Computed values

Mg-substituted polar orthorhombic ZrO2 with Mg on 3.12% of cation sites, having compensating vacancies on 1.56% and uncompensated vacancies on 3.12% of its O sites, stress-free, one quasi-random Zr31MgO61 cell, single domain, axis 1 the long one and 3 along the polarization as counted from fluorite
functional: r²SCAN
remark: not checked against measurements
piezoelectric constant d31: -1.0 pm/V
piezoelectric constant d32: -2.4 pm/V
piezoelectric constant d15: 0.1 pm/V
piezoelectric constant d24: 14.6 pm/V